r2SCAN+rVV10 predicts that trigonal Na₂Pt(OH)₆ (disodium hexahydroxoplatinate) [P3̄, no. 147] (at 300 K) has a frequency below which heat is carried in 100 nm grains (50%) of 60 cm-1 and a frequency below which heat is carried in 100 nm grains (90%) of 183 cm-1.